Computed values

4Hb-TaSe2 in P6_3/mmc
functional: r2SCAN+D3(BJ)
density of electronic states g(E) within roughly 0.4 eV on either side of the Fermi level: 0.526 states/eV per atom

LiZnCdGaSe4 in I-4
functional: PBEsol
calculated density: 4.906 g cm⁻³
nearest-neighbor distance averaged over all atoms: 2.466 Å
lattice parameter along the a axis: 5.868 Å
cell parameter along the c axis: 11.21 Å
mean nearest-neighbour (NN) distance of zinc for a coordination number of 4: 2.443 Å
mean nearest-neighbour (NN) distance of cadmium for a coordination number of 4: 2.625 Å

Pt2GeSn in Pmmn
functional: SevenNet-l3i5 (machine-learned potential)
lowest q = 0 optical phonon frequency ν_opt (minus sign if imaginary): 40.34 cm⁻¹

MnAl in Pm-3m, Sb_Al center, 1/16 substitution
functional: PBEsol+DMFT
largest paramagnetic-state d-shell local moment at long times: 1.979 μ_B
largest equal-time local magnetic moment of any d shell: 2.574 μ_B

Sr2IrCu3Ga4 in P-4m2, Ga_i^{0} center, supercell of 30 atoms
functional: r2SCAN
density of electronic states g(E) within roughly 0.4 eV on either side of the Fermi level: 0.408 states/eV per atom

Ir2O2F3 in C2/c, (001) surface plane, 10.8 Å thin film
functional: LDA
remark: doubtful: it includes the strain energy of another functional's geometry
specific surface energy: 1.9 J/m2

InGa2P2Sb in Imm2, Ge substituting for P (next to 4 Ga), 1 in 10
functional: HSE06
ΔE_sub: 1.1 eV

Al4SbP3 in P-43m
functional: SOGGA11
polycrystalline shear wave velocity: 3.393 km s⁻¹
ΘD (elastic): 400.7 K

La3S4 in I-43d, C substituting for S, 1 in 16
functional: r2SCAN
lattice parameter along the a axis: 8.740 Å
mean dopant-site bond length (CN = 9): 3.055 Å
relative variation of the volume per atom: -0.654 %

WMo9 in P4/mmm
functional: optPBE-vdW
remark: doubtful: it includes the strain energy of another functional's geometry
enthalpy of formation: 0.0 eV/atom

Au2Cu2Sn in P4/mbm, (100) surface plane, 6.9 Å thin film
functional: SG4
remark: doubtful
density of electronic states g(E) within roughly 0.2 eV on either side of the Fermi level: 0.384 states/eV per atom

NbSn2S6 in R-3
functional: LDA
density of electronic states g(E) within roughly 0.2 eV on either side of the Fermi level: 0.271 states/eV per atom

Au2Ag in I4/mmm, (001) surface plane, 18.4 Å thin film
functional: BEEF-vdW
specific surface energy: 0.8 J/m2

CsNaTlBi in R3m, Tl_i^{0} center, vs. pure elements, 32 atoms/cell
functional: MS0
remark: doubtful: it includes the strain energy of another functional's geometry
energy of formation: 0.7 eV

HfIrGe in Pnma
functional: PET-OMAD-S (machine-learned potential)
mean atomic volume: 16 A^3/atom

BiNbO4 in P-1, Sr substituting for Bi (6-fold site), 12.5% Sr
functional: r2SCAN
lattice parameter along the a axis: 5.530 Å
length of lattice vector b: 7.658 Å
cell parameter along the c axis: 7.933 Å
mean dopant-site bond length (CN = 6): 2.513 Å
relative variation of the volume per atom: -0.387 %

GaS in Pnnm, V_S^{0} center, 64-atom supercell, S-rich conditions
functional: r2SCAN+rVV10
remark: doubtful: it relaxed to a cell whose proportions differ from the given one's by over 8%
energy of formation: 3.1 eV

Ni3Fe in R-3m, (11-20) surface plane, 6.2 Å thin film
functional: HSE06
remark: doubtful: the run may have ended in a false, metastable or unconverged electronic or spin state
magnetic moment: 1.4 Bohr magnetons per atom

Sn5TeSe5 in P-1, neutral Se-on-Sn antisite (site 1 of 3), 33-atom cell, from the pure elements
functional: optB88-vdW
remark: doubtful: it includes the strain energy of another functional's geometry
energy of formation: 1.1 eV

Ni5B3 in Fmmm, Au_Ni center (4-fold site), 1/20 substitution
functional: optB88-vdW
density of electronic states g(E) within roughly 0.4 eV on either side of the Fermi level: 0.514 states/eV per atom

ScPt2Si2 in P4/nmm, (100) surface plane, 9.7 Å thin film
functional: r2SCAN+SOC
density of electronic states g(E) within roughly 0.2 eV on either side of the Fermi level: 0.545 states/eV per atom

RbCaBrI2 in P2_1/m, (010) surface plane, 9.2 Å thin film
functional: r2SCAN
specific surface energy: 0.2 J/m2

Y3Au4Si4 in Immm, Ag_Au center (3-fold site), 25% Ag substitution
functional: HISS
density of electronic states g(E) within roughly 0.4 eV on either side of the Fermi level: 0.279 states/eV per atom

CaB2SnO6 in R-3, H_i^{0} center, vs. pure elements, 40 atoms/cell
functional: PBEsol
energy of formation: 1.7 eV

Fe5Al2 in R-3m, (10-11) surface plane, 10.2 Å thin film
functional: HSEsol
remark: doubtful: it includes the strain energy of another functional's geometry
specific surface energy: 2.5 J/m2

NiTi2O5 in Cmcm
functional: r2SCAN
lattice parameter along the a axis: 3.787 Å
length of lattice vector b: 9.558 Å
cell parameter along the c axis: 9.920 Å

Nb6FeSn in Pm-3, Al_Fe center, 1/4 substitution
functional: PBEsol+DMFT
largest paramagnetic-state d-shell local moment at long times: 0.651 μ_B
largest equal-time local magnetic moment of any d shell: 2.038 μ_B

SrHg2In2 in I4/mmm, Cd_In center, 1/10 substitution
functional: r2SCAN
lattice parameter along the a axis: 4.637 Å
cell parameter along the c axis: 12.71 Å
mean dopant-site bond length (CN = 8): 3.077 Å
relative variation of the volume per atom: 0.000 %

kyanite (Al2SiO5) in P-1, Zn_Al center (site 2 of 4), 1/8 substitution
functional: r2SCAN
lattice parameter along the a axis: 5.633 Å
length of lattice vector b: 7.170 Å
cell parameter along the c axis: 7.853 Å
mean dopant-site bond length (CN = 6): 2.025 Å
relative variation of the volume per atom: 1.943 %

Sc2ZrN3 in Immm, (001) surface plane, 19.1 Å thin film
functional: HSE06
E_vac − EF: 2.0 eV

Ga3AlAs2Sb2 in Cm, (010) surface plane, 10.5 Å thin film
functional: SevenNet-l3i5 (machine-learned potential)
specific surface energy: 0.5 J/m2

NaMg2InSe4 in I-42m
functional: PBEsol
elastic stiffness constant C13: 35.52 GPa
elastic stiffness constant C33: 39.84 GPa
elastic stiffness constant C44: 17.23 GPa
Voigt-Reuss-Hill Poisson ratio ν_VRH: 0.375
longitudinal wave speed cL in a polycrystal: 3.774 km s⁻¹
polycrystalline shear wave velocity: 1.687 km s⁻¹